crystal; symmetry; case; measured; method; remark; calculated band gap [eV]
VSnTe4; P2/m; -; -; PBE+D3(BJ); -; 0.00
tetragonal SrYGaO₄; #107; -; -; HSE06@PBE; -; 5.46
trigonal ordered W₀.₂₅Mo₀.₇₅S₀.₇₅Se₁.₂₅; #156; -; -; GLLB-SC; -; 0.59
trigonal ScGaAlN₃; #156; -; -; HSE06; -; 3.76
tetragonal CoNi₄Al₅; #123; -; -; PBE; -; 0.00
WMoSe4; -; sheet, +0.8% uniaxial strain along a shortest lattice vector; -; HSE06@PBE; -; 2.05
monoclinic ordered Ga₀.₈₇₅Al₀.₁₂₅P₀.₃₇₅As₀.₆₂₅; #8; -; -; PBE; -; 0.97
CuSn2SbBr8; P4mm; -; -; rev-vdW-DF2; -; 0.53
monoclinic soda ash; -; (001) plane strained biaxially by +1.5%; -; revPBE+D3(BJ); -; 4.44
monoclinic ordered In₀.₅Ga₀.₅Sb; #8; Cm ordering, 54% unlike pairs; In0.5Ga0.5Sb (alloy, F-43m): band gap = 0.34 eV; r2SCAN+D3(BJ); -; 0.00
trigonal TaWMo₂Se₈; #156; (0001) plane strained biaxially by +1%; -; PBE+D3(BJ); -; 0.00
rhombohedral CaZnO₂; #160; -; -; WC; -; 1.52
CrO3; Ama2; -3.6% biaxial strain in the (001) plane, other dimensions held; unstrained CrO3 (Ama2): optical gap = 2.0 eV (crystalline); PBE+D3(BJ); -; 1.79
WVN2; Imm2; -; -; r2SCAN; -; 0.00
orthorhombic InCu₃O₂; #67; -; -; HSE06; -; 0.00
MgCd2Zn3O6; Cm; -1.5% uniaxial strain along [001]; -; PBEsol; -; 0.44
trigonal ordered Cd₀.₅Hg₀.₂₅Zn₀.₂₅S; #156; same cell size and shape as Cd₂HgZnSe₄; -; PBE0@PBE; -; 1.92
zeta-niobium(V) oxide; -; uniaxial strain ε = +2% along [010]; unstrained Nb2O5 (phase not stated): band gap = 3.4 eV (approximate); HSE06@PBE; -; 4.49
tetragonal PbCd₄S₄Se; #119; (100) plane strained biaxially by -1.5%; -; LDA; -; 0.96
ZrNbO4; P4/mmm; -; -; optB88-vdW; -; 0.00
trigonal ordered Mg₀.₂₅Cd₀.₂₅Zn₀.₅S; #156; -3% strain along [0001], no Poisson relaxation; -; PBE0@PBE; -; 3.45
rhombohedral ordered AlP₀.₅As₀.₅; #160; (0001) plane strained biaxially by -1%; -; GW (G₀W₀@PBE); -; 1.97
Al2S3; Cc; -; Al2S3 (α, P61): band gap = 4.1 eV (300 K); revTPSS; -; 3.05
trigonal ordered Sn₀.₂₅Ge₀.₂₅Si₀.₅O₂; #143; -; -; HSE06@PBE; -; 5.34
tetragonal PbTiO3; P4mm; +2% biaxial strain in the (110) plane, other dimensions held; -; HSE06; -; 2.98
monoclinic LiAgF₄; #14; pressurized to 5 GPa; -; HSE06@PBE; -; 3.75
tetragonal Pb₂SnTiO₆; #123; pressurized to 9 GPa; -; PBE; -; 1.82
tetragonal KLaRu₂O₆; #121; -; -; HSE06; -; 0.00
monoclinic TiVO₄; #8; -; -; LDA; doubtful: the gap is so narrow that the bands may be crossed or inverted; 0.09
monoclinic ordered Si₂.₅Ge₀.₅N₄; #6; +4.5% (001) biaxial strain, out-of-plane dimension fixed; -; HSE06@PBE; -; 4.40
half-Heusler titanium nickel tin; -; +2.25% (001) biaxial strain, out-of-plane dimension fixed; -; rev-vdW-DF2; -; 0.39
monoclinic ordered In₀.₆₂₅Ga₀.₃₇₅P; #5; -; -; HSE06@PBE; -; 0.58